Calculated properties

At the HSE level, a Sc substitutional on La in hexagonal lanthanum sesquioxide (P-3m1, #164) (charge -1, spin 1/2, about Cs symmetry, nucleus: La with 7 O at 2.32 to 2.75 Å, 3.98 Å from the atom with the most spin, mean of 2 alike) (remark: hardly checked against measurements for such a metal; the cell is far too small for this state; the orbital term is left out, and may be large; the isotropic part lacks core polarization) shows a principal ¹³⁹La hyperfine value (smallest in size) of 17.0 MHz, a principal ¹³⁹La hyperfine value (middle in size) of 17.8 MHz and a principal ¹³⁹La hyperfine value (largest in size) of 18.1 MHz.

According to HSE, a pair made of a La substitutional on Al and a Ge substitutional on Al in α-aluminum(III) oxide (charge +2, spin 1/2, about C1 symmetry, nucleus: La with 11 O at 2.13 to 3.04 Å, part of the defect, 4.13 Å from the atom with the most spin) (remark: the isotropic part lacks core polarization) has a principal ¹³⁹La hyperfine value (smallest in size) of -0.41 MHz, a principal ¹³⁹La hyperfine value (middle in size) of -0.96 MHz and a principal ¹³⁹La hyperfine value (largest in size) of 134 MHz.